Calculated properties

Formula & Symmetry & System & Method & Remark & Result \\
\hline
CuCdAlS3(010) surface & No. 8 & d_slab = 7.6 Å & PBEsol & - & surface energy 0.48 J/m² \\
BaLaCuS2Se & No. 63 & - & DD-RSH-CAM & - & computed widest gap near the Fermi level 2.792 eV; computed gap between filled and empty levels 2.792 eV \\
Sn2Se3Te & No. 31 & - & LDA & doubtful: it includes the strain energy of another functional's geometry & formation energy -0.24 eV per atom \\
LaY2Ni4Zn2 & C2/m & Ti substituting for Y, 1 in 8 & HSE06 & - & density of states within about 0.4 eV of the Fermi level 0.513 states/eV per atom \\